Calculated properties

YScAg4 (P4/mmm) / r²SCAN / volume 19.9 Å3/atom
Co2NiAl3 (Cmmm) / HSE06 / volume 11.7 Å3/atom
Cu3SbTe4 (No. 31) / r2SCAN+D3(BJ)-ATM / volume 27.4 Å3/atom
MgCdS2 (P-4m2) / MACE-MPA-0 (machine-learned potential) / volume 24.7 Å3/atom